Computed values

formula, space group, experimental value, method, result
Ga5Al3N3SbAs4, P3m1, -, LDA, mass density 5.107 g/cm³; nearest-neighbor distance averaged over all atoms 2.170 angstrom; lattice parameter a 3.686 angstrom; cell parameter along the c axis 24.68 angstrom; mean interatomic distance between arsenic and its 4 nearest neighbouring atoms 2.364 angstrom; mean interatomic distance between antimony and its 4 nearest neighbouring atoms 2.595 angstrom
ordered Ge0.25Sn0.75O2, Pmmm, -, PBE, mass density 6.456 g/cm³; nearest-neighbor distance averaged over all atoms 2.023 angstrom; lattice parameter a 3.169 angstrom; unit-cell parameter b 6.689 angstrom; cell parameter along the c axis 6.756 angstrom; mean interatomic distance between tin and its 6 nearest neighbouring atoms 2.075 angstrom
ordered Hf0.25Ti0.75Si0.5Ge0.5, Fmmm, -, PBEsol, mass density 6.965 g/cm³; nearest-neighbor distance averaged over all atoms 2.644 angstrom; lattice parameter a 7.387 angstrom; unit-cell parameter b 7.567 angstrom; cell parameter along the c axis 8.932 angstrom; mean interatomic distance between titanium and its 12 nearest neighbouring atoms 2.823 angstrom
Co4 Ni1 O8 Pd1 Pt2, C2/m, -, PBE, mass density 9.234 g/cm³; nearest-neighbor distance averaged over all atoms 1.920 angstrom; lattice parameter a 9.848 angstrom; unit-cell parameter b 5.681 angstrom; cell parameter along the c axis 6.757 angstrom; angle between the a and c axes of the conventional cell 119.0 deg
As2 Ca1 O6, P-31m, "a = 4.82, c = 5.07 Å", r2SCAN, mass density 4.568 g/cm³; nearest-neighbor distance averaged over all atoms 1.898 angstrom; lattice parameter a 4.848 angstrom; cell parameter along the c axis 5.108 angstrom; mean interatomic distance between arsenic and its 6 nearest neighbouring atoms 1.837 angstrom
ordered Cd1.5Zn0.5MnO3, Cm, -, PBE, mass density 5.629 g/cm³; nearest-neighbor distance averaged over all atoms 2.069 angstrom; lattice parameter a 12.77 angstrom; unit-cell parameter b 3.480 angstrom; cell parameter along the c axis 8.352 angstrom; angle between the a and c axes of the conventional cell 104.8 deg
Cd1 Ge3 S4, R3m, -, PBEsol, mass density 4.859 g/cm³; nearest-neighbor distance averaged over all atoms 2.522 angstrom; lattice parameter a 7.542 angstrom; cell parameter along the c axis 9.541 angstrom; mean interatomic distance between germanium and its 6 nearest neighbouring atoms 2.703 angstrom; mean interatomic distance between cadmium and its 6 nearest neighbouring atoms 2.717 angstrom
ordered In0.25Ga0.5Al0.25Sb, Ima2, -, LDA, mass density 5.413 g/cm³; nearest-neighbor distance averaged over all atoms 2.657 angstrom; lattice parameter a 8.739 angstrom; unit-cell parameter b 8.743 angstrom; cell parameter along the c axis 12.34 angstrom; mean interatomic distance between gallium and its 4 nearest neighbouring atoms 2.643 angstrom
Se2 Si1, I-42d, Se2 Si1 (Ibam): density = 3.65 g/cm³, PBEsol, mass density 4.058 g/cm³; nearest-neighbor distance averaged over all atoms 2.295 angstrom; lattice parameter a 5.792 angstrom; cell parameter along the c axis 9.077 angstrom; mean interatomic distance between selenium and its 2 nearest neighbouring atoms 2.295 angstrom
In5Ga3Te2Se2S4, P3m1, -, PBE+D3(BJ), mass density 5.061 g/cm³; nearest-neighbor distance averaged over all atoms 2.584 angstrom; lattice parameter a 3.932 angstrom; cell parameter along the c axis 32.45 angstrom; mean interatomic distance between indium and its 4 nearest neighbouring atoms 2.631 angstrom; mean interatomic distance between gallium and its 4 nearest neighbouring atoms 2.562 angstrom
ordered Ba0.5Sr0.5HfO3, Cmmm, -, PBE, mass density 7.805 g/cm³; nearest-neighbor distance averaged over all atoms 2.227 angstrom; lattice parameter a 8.284 angstrom; unit-cell parameter b 8.329 angstrom; cell parameter along the c axis 4.181 angstrom; mean interatomic distance between strontium and its 8 nearest neighbouring atoms 2.850 angstrom
Ba4 Cl3 F5, Pm, -, PBEsol, mass density 4.512 g/cm³; nearest-neighbor distance averaged over all atoms 2.682 angstrom; lattice parameter a 7.018 angstrom; unit-cell parameter b 4.334 angstrom; cell parameter along the c axis 9.088 angstrom; angle between the a and c axes of the conventional cell 91.71 deg